Compound  System  Method  Remark  Result
SiCl$_{4}$(ads) → SiCl$_{3}$(ads) + Cl(ads) on NiSi$_{2}$(111) (Si termination, Si precoverage 15.6 nm⁻²)  periodic surface cell of 1.15 square nanometres  RPBE//rev-vdW-DF2  -  E$_{TS}$ − E(gas-phase reactant) 1.27 eV; transition-state energy relative to that on the clean surface, both referenced to the gas phase 0.00 eV
the reaction Mo(acac)3* → Mo(acac)2* + acac* on Mo(110) precovered with 8.0 CO per nm²  1.75 nm² cell, acac: acetylacetonate  r²SCAN+rVV10//rev-vdW-DF2  the same calculation in rev-vdW-DF2 missed its lab check on clean surfaces' barriers; a lower path may have been missed; any barrier to entering the layer is left out  E$_{TS}$ − E(gas-phase reactant) -2.75 eV
reaction Hf(CH3)2Cp2* → Hf(cyclo[CCHCHCHCH])(CH3)2(Cp)* + H* on Hf/N-terminated HfN(100)  -  r²SCAN+rVV10//rev-vdW-DF2  the same calculation in rev-vdW-DF2 missed its lab check; the saddle has no imaginary mode on a rigid slab  E$_{TS}$ − E(gas-phase reactant) -0.87 eV
reaction CH4* → CH3* + H* on Ru/Si-terminated CsCl-type RuSi(110) precovered with 8.2 CH3 per nm²  periodic surface cell of 0.97 square nanometres  rev-vdW-DF2  this method missed its lab check on clean surfaces' barriers; the barrier may be too high, as the path starts above the reactants' lowest state; the surface itself rearranges; the layer rearranges into a higher form than its reference, and a lower one may exist  E$_{TS}$ − E(gas-phase reactant) 1.85 eV; transition-state energy relative to that on the clean surface, both referenced to the gas phase 0.97 eV
N$_{2}$H$_{4}$* → 2 NH$_{2}$* on F-precovered Rh(111) (11.9 F/nm²)  periodic surface cell of 1.01 square nanometres  r²SCAN+rVV10//rev-vdW-DF2  the same calculation in rev-vdW-DF2 missed its lab check on clean surfaces' barriers; any barrier to entering the layer is left out; the slab's lower magnetic state isn't used  E$_{TS}$ − E(gas-phase reactant) -1.26 eV
dissociation of adsorbed CH$_{3}$CH$_{2}$OH into adsorbed CH$_{3}$CHOH and H on O-precovered Ru(0001) (9.8 O atoms per nm²)  periodic surface cell of 1.02 square nanometres  RPBE//rev-vdW-DF2  the barrier may be too high, as the path starts above the reactants' lowest state; any barrier to entering the layer is left out  E$_{TS}$ − E(gas-phase reactant) 1.17 eV
the reaction H2O* → OH* + H* on Si-terminated Mo3Si(110) precovered with 17.7 O per nm²  1.35 nm² cell  optB88-vdW//rev-vdW-DF2  the same calculation in rev-vdW-DF2 missed its lab check on clean surfaces' barriers; the layer has a lower arrangement that the search missed; the barrier may be far too high, as the path may not begin at the reactant's lowest pose; the surface itself rearranges; counts from the reactant's rearranged layer; the top may be too high, as its layer is in a higher form than the reactant's; may include a further rebuilding of the surface; only an estimate, as no saddle converged  E$_{TS}$ − E(gas-phase reactant) 0.91 eV; transition-state energy relative to that on the clean surface, both referenced to the gas phase 0.55 eV
reaction CH$_{3}$CHCH$_{2}$* → CH$_{2}$CHCH$_{2}$* + H* on Si-terminated IrSi(011) (axes b < a < c) precovered with 15.3 Si per nm²  periodic surface cell of 1.57 square nanometres  RPBE//rev-vdW-DF2  the barrier may be too high, as the path starts above the reactants' lowest state; the layer is metastable  E$_{TS}$ − E(gas-phase reactant) 0.48 eV; transition-state energy relative to that on the clean surface, both referenced to the gas phase 0.16 eV
the reaction Ir(C2H4)2(Cp)* → Ir(C2H4)(Cp)* + C2H4* on Ir(211) precovered with 1.6 (Cp) per nm²  1.82 nm² cell  RPBE//rev-vdW-DF2  -  E$_{TS}$ − E(gas-phase reactant) 1.26 eV
H$_{2}$O* dissociation into OH* and H* on the Si-terminated (112) surface of tetragonal WSi$_{2}$ with 14.5 preadsorbed O atoms per nm²  periodic surface cell of 1.24 square nanometres  r²SCAN+rVV10//rev-vdW-DF2  the same calculation in rev-vdW-DF2 missed its lab check on clean surfaces' barriers; the layer has a lower arrangement that the search missed; the surface itself rearranges; the layer rearranges into a higher form than its reference, and a lower one may exist; may include a further rebuilding of the surface; any barrier to entering the layer is left out; only an estimate, as no saddle converged  E$_{TS}$ − E(gas-phase reactant) -0.10 eV
reaction Cu(hfac)(cod)* → Cu(hfac)* + cod* on Al-terminated θ-CuAl2(001) precovered with 1.6 hfac per nm²  1.83 nm² cell, cod: 1,5-cyclooctadiene, hfac: hexafluoroacetylacetonate  rev-vdW-DF2  this method missed its lab check on clean surfaces' barriers; the barrier may be far too high, as the path may not begin at the reactant's lowest pose; the surface itself rearranges; the layer rearranges into a higher form than its reference, and a lower one may exist; further bonds break past the saddle  E$_{TS}$ − E(gas-phase reactant) -1.16 eV
the reaction SiH3N(CH3)2* → N(CH3)2* + SiH3* on Ni/Si-terminated NiSi(111) precovered with 3.5 N(CH3)2 per nm²  1.16 nm² cell  rev-vdW-DF2  this method missed its lab check on clean surfaces' barriers; the barrier may be far too high, as the path may not begin at the reactant's lowest pose; the layer rearranges into a higher form than its reference, and a lower one may exist; getting through the layer probably has a higher barrier  E$_{TS}$ − E(gas-phase reactant) 0.38 eV
reaction Ni(acac)2* → Ni(acac)* + acac* on Al/Ni-terminated NiAl(110) precovered with 11.0 H per nm²  1.64 nm² cell, acac: acetylacetonate  RPBE//rev-vdW-DF2  the saddle has no imaginary mode on a rigid slab; DFT didn't follow the whole path; the saddle is mainly another motion than the bond's breaking  E$_{TS}$ − E(gas-phase reactant) 0.71 eV
surface AlH(CH$_{3}$)$_{2}$ splitting into AlH(CH$_{3}$) and CH$_{3}$, all adsorbed, on Al/Ir-terminated IrAl(110) precovered with 7.8 Cl per nm²  periodic surface cell of 1.02 square nanometres  rev-vdW-DF2  this method missed its lab check on clean surfaces' barriers; the saddle has no imaginary mode on a rigid slab; the surface itself rearranges; the layer rearranges into a higher form than its reference, and a lower one may exist; the barrier may be too low, as DFT didn't follow the whole path; any barrier to entering the layer is left out  E$_{TS}$ − E(gas-phase reactant) -0.99 eV
SiH$_{2}$I$_{2}$* dissociation to SiHI$_{2}$* + H* on the (111) face of Si-terminated CoSi$_{2}$ carrying 1.8 PF$_{3}$ per nm²  periodic surface cell of 1.12 square nanometres  optB88-vdW//rev-vdW-DF2  the same calculation in rev-vdW-DF2 missed its lab check on clean surfaces' barriers; any barrier to entering the layer is left out  E$_{TS}$ − E(gas-phase reactant) -0.19 eV
reaction Si2Cl6* → 2 SiCl3* on Ni-terminated δ-Ni2Si(100) (axes b < a < c) precovered with 3.8 Cl per nm²  periodic surface cell of 1.05 square nanometres  RPBE//rev-vdW-DF2  the barrier may be too high, as the path starts above the reactants' lowest state; the surface itself rearranges; the layer rearranges into a higher form than its reference, and a lower one may exist; any barrier to entering the layer is left out; only an estimate, as no saddle converged  E$_{TS}$ − E(gas-phase reactant) 1.68 eV
SiH$_{4}$(ads) → SiH$_{3}$(ads) + H(ads) on Si-terminated tetragonal MoSi$_{2}$(112), PF$_{3}$-precovered at 4.0 nm⁻²  periodic surface cell of 1.24 square nanometres  rev-vdW-DF2  this method missed its lab check on clean surfaces' barriers; the layer has a lower arrangement that the search missed; the surface itself rearranges; counts from the reactant's rearranged layer; the top may be too high, as its layer is in a higher form than the reactant's; the search may have missed a lower arrangement of the layer  E$_{TS}$ − E(gas-phase reactant) 0.51 eV; transition-state energy relative to that on the clean surface, both referenced to the gas phase 0.28 eV
SiF$_{4}$* → SiF$_{3}$* + F* on Pt(111)  -  RPBE//rev-vdW-DF2  -  E$_{TS}$ − E(gas-phase reactant) 1.67 eV
reaction Co(tmeda)Cl2* → Co(tmeda)Cl* + Cl* on Co/Si-terminated CoSi(100) precovered with 14.1 Si per nm²  1.56 nm² cell, tmeda: tetramethylethylenediamine  optB88-vdW//rev-vdW-DF2  the same calculation in rev-vdW-DF2 missed its lab check on clean surfaces' barriers; the surface itself rearranges  E$_{TS}$ − E(gas-phase reactant) -2.23 eV
reaction SiH3CH3* → SiH2CH3* + H* on Si-terminated C54-TiSi2(111) precovered with 3.9 (Cp) per nm²  periodic surface cell of 1.82 square nanometres  RPBE//rev-vdW-DF2  the layer has a lower arrangement that the search missed  E$_{TS}$ − E(gas-phase reactant) 1.97 eV
reaction Ru(acac)2(CO)2* → Ru(acac)2(CO)* + CO* on Al-terminated RuAl(100) precovered with 14.9 Al per nm²  1.61 nm² cell, acac: acetylacetonate  RPBE//rev-vdW-DF2  the layer is metastable  E$_{TS}$ − E(gas-phase reactant) 1.38 eV
the reaction SiH2I2* → SiHI2* + H* on Si-terminated NbSi2(10-12) precovered with 3.9 N(CH3)2 per nm²  1.53 nm² cell  r²SCAN+rVV10//rev-vdW-DF2  the same calculation in rev-vdW-DF2 missed its lab check on clean surfaces' barriers; the surface itself rearranges; the layer rearranges into a higher form than its reference, and a lower one may exist; any barrier to entering the layer is left out; only an estimate, as no saddle converged  E$_{TS}$ − E(gas-phase reactant) -0.06 eV
decomposition Al(CH$_{3}$CH(CH$_{2}$)CH$_{3}$)3(a) → Al(CH$_{3}$CH(CH$_{2}$)CH$_{3}$)2(a) + CH$_{3}$CH(CH$_{2}$)CH$_{3}$(a) on pre-covered Al/Sc-terminated Al$_{3}$Sc(111), 5.4 I nm⁻²  periodic surface cell of 2.03 square nanometres  optB88-vdW//rev-vdW-DF2  the same calculation in rev-vdW-DF2 missed its lab check on clean surfaces' barriers; the saddle has no imaginary mode on a rigid slab; any barrier to entering the layer is left out  E$_{TS}$ − E(gas-phase reactant) -0.09 eV